Calculated properties

| Compound | Space group | Method | Formation enthalpy [eV per atom] |
|---|---|---|---|
| Sc$_{4}$PtAg | F$\bar{4}$3m, cubic | r2SCAN meta-GGA | -0.62 |
| Pd$_{8}$Sn | I4/mmm, tetragonal | r2SCAN meta-GGA | -0.24 |
| MgPd3Ga2 | P4/mmm | r2SCAN meta-GGA | -0.65 |
| Ca$_{2}$Pd$_{3}$Au$_{4}$ | Fmmm, orthorhombic | r2SCAN meta-GGA | -0.62 |